additional O atom in a-Ni50Zr50, mean over cells, without zero-point energy; PBEsol on rescaled r2SCAN geometries (remark: not checked against measurements; a site's energy may be too low, if the glass itself settled; a most stable site has a host atom moved to another place, and a lower one may have been missed; for H in metallic glasses such barriers are mostly above the measured ones; a learned potential made the glass); activation energy of diffusion 1.69 eV